Simulation summary

* FeGa [R-3m, No. 166], lead atom occupying a gallium lattice site (site 1 of 3), 1 in every 13 substituted: HSE06 N(E) within ~0.4 eV of EF 0.286 states/eV per atom, spin polarisation in the vicinity of the Fermi level -13.20 %, cell spin magnetic moment 32.43 μB, largest local spin magnetic moment μ_spin 2.905 μB
* ScSe5 [Cmcm]: LDA (remark: doubtful) N(E) within ~0.4 eV of EF 0.409 states/eV per atom
* TiTa5C3 [R3, No. 146], neutral titanium monovacancy, 36-atom supercell: PBEsol N(E) within ~0.4 eV of EF 0.519 states/eV per atom
* Cr4AlTe8 [F-43m, No. 216]: rVV10 N(E) within ~0.4 eV of EF 0.342 states/eV per atom, spin polarisation in the vicinity of the Fermi level 55.62 %, largest local spin magnetic moment μ_spin 2.995 μB
* TiS [P63/mmc], Se substituting for S, 1 in 18: HSE06 N(E) within ~0.4 eV of EF 0.376 states/eV per atom
* Nb6MnAl [Pm-3, No. 200], neutral manganese-on-aluminum antisite, 32-atom supercell: rMS-RPBEl N(E) within ~0.4 eV of EF 0.829 states/eV per atom
* Ta5CN4 [P-6m2, No. 187]: r²SCAN+SOC N(E) within ~0.4 eV of EF 0.302 states/eV per atom
* Ti2CrTa3C6 [C2/m, No. 12], neutral chromium-on-tantalum antisite (site 1 of 2), 24-atom supercell: vdW-DF-cx N(E) within ~0.4 eV of EF 0.391 states/eV per atom, spin polarisation in the vicinity of the Fermi level 18.89 %, cell spin magnetic moment 5.002 μB, largest local spin magnetic moment μ_spin 1.814 μB
* Y8Sb3Te4S [R-3m, No. 166]: PBEsol N(E) within ~0.4 eV of EF 0.410 states/eV per atom
* CaIrB [C2/m, No. 12], tantalum atom occupying a calcium lattice site, 1 in every 12 substituted: GAM N(E) within ~0.4 eV of EF 0.333 states/eV per atom
* Ti4WAl2C3 [R3m, No. 160], neutral tungsten-on-titanium antisite (site 3 of 4), 40-atom supercell: HSE06 N(E) within ~0.4 eV of EF 0.300 states/eV per atom
* Ta3W3Mo [Cm]: HSE12s N(E) within ~0.4 eV of EF 0.563 states/eV per atom
* LaNi2In [Pmma, No. 51], gallium atom occupying an indium lattice site, 1 in every 8 substituted: PBEsol N(E) within ~0.4 eV of EF 0.663 states/eV per atom
* CrTa2NbC4 [R3m], Sn substituting for Nb, 1 in 4: OFR2 N(E) within ~0.4 eV of EF 0.359 states/eV per atom, spin polarisation in the vicinity of the Fermi level 7.82 %, cell spin magnetic moment 8.555 μB, largest local spin magnetic moment μ_spin 2.289 μB
* Hf5S2Se6Te2 [P3m1, No. 156]: BEEF-vdW N(E) within ~0.4 eV of EF 0.204 states/eV per atom
* ZrGe [Pnma]: LDA N(E) within ~0.4 eV of EF 0.322 states/eV per atom
* CaMgLa2 [P4/mmm, No. 123], strontium atom occupying a calcium lattice site, 1 in every 8 substituted: r2SCAN N(E) within ~0.4 eV of EF 1.146 states/eV per atom
* perovskite YTiO3 [Pnma], Si substituting for O (4-fold site), 1 in 24: PBEsol N(E) within ~0.4 eV of EF 0.415 states/eV per atom, spin polarisation in the vicinity of the Fermi level 34.83 %, cell spin magnetic moment 3.99 μB, largest local spin magnetic moment μ_spin 0.471 μB
* La2Rh3CuGa4 [P-4m2, No. 115], platinum atom occupying a rhodium lattice site (4-fold site), with 8.33% platinum: HSE06 N(E) within ~0.4 eV of EF 0.566 states/eV per atom
* AuCu4Sn3 [Pmm2]: r2SCAN N(E) within ~0.4 eV of EF 0.386 states/eV per atom
* Ga7AlN5P3 [P3m1, No. 156], oxygen atom occupying a nitrogen lattice site (site 5 of 5), 1 in every 15 substituted: PBEsol N(E) within ~0.4 eV of EF 0.088 states/eV per atom
* Ba3RuFe2O9 [P-3m1]: PBEsol N(E) within ~0.4 eV of EF 0.441 states/eV per atom, spin polarisation in the vicinity of the Fermi level 26.18 %, largest local spin magnetic moment μ_spin 2.931 μB
* WPd4Au [Pmmm], Ni substituting for Pd (next to 4 Au, 7 Pd and 1 W), 1 in 24: PBEsol N(E) within ~0.4 eV of EF 0.614 states/eV per atom
* Ni9Ge2As [P4/mmm], Si substituting for Ge, 1 in 8: r2SCAN (remark: doubtful: the average over energy may be far from the value at the Fermi level itself, and can even change the other way) N(E) within ~0.4 eV of EF 0.641 states/eV per atom